First-principles data

## Sc<sub>2</sub>Ag<sub>3</sub>Sb<sub>3</sub> [#166]
r2SCAN+rVV10 results
calculated energy gap: 0.0 eV

## thorium sesquiselenide (Th<sub>2</sub>Se<sub>3</sub>) [#62]
DFT-r2SCAN results
remark: the magnetic order is undecided
magnetic moment per atom: 0.1 μB per atom